Simulation summary

2×2 Ga adatom structure of clean GaN(000$\bar{1}$), reaction GaCH3(g) → GaCH3* (adsorption of a growth species), 1.05 nm² cell by RPBE//r2SCAN+rVV10 (remark: not checked against measurements; a bond of the slab itself opens; includes a rearrangement of the surface) → adsorption energy E$_{ads}$ (negative if bound) -2.58 eV
AlCl3 adsorbed on bare α-MoO3(010), coverage 0.77 per nm², intact by r2SCAN+rVV10 (remark: not checked against measurements) → E$_{ads}$ (vs. ½ Al$_2$Cl$_6$) -0.38 eV
AlMe3 adsorbed on fluorinated wurtzite ZnO(0001), with 5.6 bridging F per nm², coverage 0.92 per nm², intact by RPBE-D3//r2SCAN+rVV10 (remark: not checked against measurements; the slab has an unscreened polarization field; at best metastable, as a reacted form is lower in r2SCAN+rVV10; a bond of the surface opens) → E(adsorbate/surface) − E(surface) − ½E(Al2Me6) -1.39 eV
one H2 molecule on free-standing pristine monolayer InSe by rev-vdW-DF2 on r2SCAN+rVV10 geometries (remark: r2SCAN+rVV10 missed its lab check on the few such cases measured) → physisorption energy (negative if bound) -0.038 eV, energy of the local minimum inside the opening referenced to the gas-phase species 0.58 eV